DFT results

compound & symmetry & case & method & remark & result \\
\hline
amorphous Ga2O3 & - & O atom (bonded to 3 Ga; 3.37 Å from the defect) at interstitial H (charge +1; as a hydroxyl; nearest metals Ga at 2.4 Å, Ga at 2.5 Å, Ga at 2.6 Å, Ga at 2.7 Å and Ga at 3.2 Å) & LAK on r2SCAN geometries & such values missed their lab check; a learned potential made the glass & quadrupole coupling C_Q of ¹⁷O 5.34 MHz \\
cobalt aluminide (CoAl) & Pm-3m & isolated [100] nanowire with a diameter of 0.78 nm, made, modeled as a periodic Al6Co6 cell of 12 atoms & r2SCAN on rescaled PBEsol geometries & - & density of states at the Fermi level 0.569 states/(eV atom) \\
TiO2 in the rutile structure with Y on 2 of the Ti sites and 1 O site left vacant in 8 formula units & - & minimum-energy configuration among those tried, (110) film with in-plane lattice fixed to RuO2, SG Cm, ideal rutile axes a ≤ b, one domain, 0 K, constant strain & DFT (LDA) & the same calculation in r2SCAN+rVV10 missed its lab check; the rutile cell is partly reconstructed; for one orientation of the dopants; the cell is polar, so this may be a frozen ferroelectric's response; undoped rutile TiO2 comes out much too soft & lowest principal static permittivity 14.3; middle principal static permittivity 36.7; highest principal static permittivity 48.2 \\
AlEt3 adsorbed on β-Si3N4(0001) with 6.0 F and 6.0 NH per nm² & - & coverage 0.67 per nm², reacted: split into AlC4H10F (with F from the surface, on F) and C2H5 (on Si), 1 Al-C bond opened & RPBE-D3//r2SCAN+rVV10 & not checked against measurements; counts from the monomer, though the vapour can be largely dimers; other products may be lower & reactive adsorption energy from the gas (negative if exothermic) -1.18 eV \\